compound  space group  system  method  remark  result
Na2SbTe4Y  P2/m  -  r²SCAN  -  lowest zone-centre optic mode frequency (negative when imaginary) 43.06 cm-1; average high-frequency dielectric constant 9.462; orientationally averaged refractive index in the long-wavelength limit 3.076
CsF4TlZn  I4mm  +2% [001] uniaxial strain  PBEsol  -  lowest zone-centre optic mode frequency (negative when imaginary) 31.60 cm-1; average high-frequency dielectric constant 2.938; orientationally averaged refractive index in the long-wavelength limit 1.714; optical anisotropy Δn (n_e − n_o) -0.052
Au2TeY2  P-6m2  -  PBEsol  -  lowest zone-centre optic mode frequency (negative when imaginary) 42.02 cm-1
CoF6Na  R-3  -  PBEsol  -  lowest zone-centre optic mode frequency (negative when imaginary) 70.30 cm-1
Ca2O6TiZr  C2/m  -  r²SCAN  -  lowest zone-centre optic mode frequency (negative when imaginary) 69.81 cm-1; average high-frequency dielectric constant 4.840; orientationally averaged refractive index in the long-wavelength limit 2.200
HfCu  P4/nmm  on the lattice of HfPd  SOGGA  -  lowest zone-centre optic mode frequency (negative when imaginary) 111.6 cm-1
CGe5Sn2  R3m  -  PET-MAD-S 1.6 (machine-learned potential)  -  lowest zone-centre optic mode frequency (negative when imaginary) 30.59 cm-1
BeHgMgS3  Imm2  (001) plane strained biaxially by -1.5%  PBEsol  -  lowest zone-centre optic mode frequency (negative when imaginary) 33.88 cm-1
ordered Cd0.125Mg0.875O  P3m1  -  r2SCAN+D3(BJ)  -  lowest zone-centre optic mode frequency (negative when imaginary) 100.2 cm-1; average high-frequency dielectric constant 3.041; orientationally averaged refractive index in the long-wavelength limit 1.744; optical anisotropy Δn (n_e − n_o) 0.029
ordered SnS1.5Te0.5  P-3m1  (0001) plane strained biaxially by +0.5%  r2SCAN+D3(BJ)  -  lowest zone-centre optic mode frequency (negative when imaginary) 64.26 cm-1
CrPt  P4/mmm  -  LDA  not the ground state; doubtful  lowest zone-centre optic mode frequency (negative when imaginary) 171.1 cm-1
Li5Pt  P-62m  -  MACE-MPA-0 (machine-learned potential)  -  lowest zone-centre optic mode frequency (negative when imaginary) 126.1 cm-1
AuC4N4Rb3  R3c  -  r²SCAN  -  lowest zone-centre optic mode frequency (negative when imaginary) 22.95 cm-1; average high-frequency dielectric constant 2.531; orientationally averaged refractive index in the long-wavelength limit 1.591; optical anisotropy Δn (n_e − n_o) -0.009
LiSiZr  P-6m2  -  PBEsol  -  lowest zone-centre optic mode frequency (negative when imaginary) 175.5 cm-1
BiLaO6Ti  P312  -  r²SCAN  -  lowest zone-centre optic mode frequency (negative when imaginary) 77.28 cm-1
O4PSc  P21/c  -  PBEsol  -  lowest zone-centre optic mode frequency (negative when imaginary) -49.64 cm-1; average high-frequency dielectric constant 4.645; orientationally averaged refractive index in the long-wavelength limit 2.155